DFT results

When the gas-phase reaction Ge(OtBu)2 → Ge(OH)(OtBu) + Me2C=CH2 is calculated with ωB97M-V//PBE0-D3(BJ) (remark: not checked against measurements), the one-step enthalpic barrier at 298 K is 233.6 kJ/mol, the ΔG^‡ for one step at 298 K, 1 bar is 230 kJ/mol, the ΔG^‡ for one step at 500 K, 1 bar is 229 kJ/mol and the ΔG^‡ for one step at 700 K, 1 bar is 227 kJ/mol. We ran ωB97M-V//ωB97X-D3(BJ) on the oxygen-transfer redox reaction MoO2Cl2(g) + CO(g) → MoOCl2(g) + CO2(g) (remark: this method missed its lab check on activation energies) and found that its ΔH‡(298 K) relative to separated reactants on the triplet surface is 252.1 kJ/mol. When the gas-phase formation of SiHI(CH3)2 and CH4 from SiH(CH3)3 and HI by protonolysis is calculated with PBE0-D3(BJ)//ωB97X-D3(BJ) (remark: the same calculation in ωB97M-V missed its lab check on activation energies), the ΔH‡(298 K) relative to separated reactants on the singlet surface is 119.1 kJ/mol. When the gas-phase reaction WCl5 + HF → WFCl4 + HCl is calculated with ωB97M(2)//PBE0-D3(BJ) (remark: not checked against measurements; spin-orbit coupling is treated only roughly; the barrier from the reactants' complex may be much higher), the Δ‡H (one step, 298 K, from separated reactants) is 12.3 kJ/mol. When the gas-phase reaction Co(EtCp)2 + H2 → Co(EtCp)H + EtCpH is calculated with r2SCAN-D4//PBE0-D3(BJ) (remark: not checked against measurements; the saddle lies below the separated products; a ground state's spin is unsure; the products need a change of spin; oxidative addition wasn't searched), the Δ‡H (one step, 298 K, from separated reactants) is 131.6 kJ/mol. We ran ωB97M-V//ωB97X-D3(BJ) on the gas-phase reaction Al(CH3)3 + cyclo[OSiH2OSiH2] → Al(OSiH2OSiH2CH3)(CH3)2 (second reactant: a molecular model of a siloxane ring of two Si; surface modeled: silica) (remark: not checked against measurements) and found that its ΔH‡(298 K) relative to separated reactants on the singlet surface is -57.0 kJ/mol. When the gas-phase reaction Pt(CH3)2(cod) → Pt(cyclo[CH2CH2CHCHCH2CHCHCH])(CH3) + CH4 (cod: 1,5-cyclooctadiene) is calculated with ωB97M(2)//PBE0-D3(BJ) (remark: the same calculation in ωB97M-V missed its lab check on main-group barriers; a bond opens before this saddle, over an unknown barrier), the enthalpy barrier at 298 K for one step is 232.7 kJ/mol. When the gas-phase reaction Zr(NHtBu)(NMe2)3 → Zr(NH2)(NMe2)3 + Me2C=CH2 is calculated with r2SCAN-D4//PBE0-D3(BJ) (remark: not checked against measurements), the one-step enthalpic barrier at 298 K is 269.0 kJ/mol.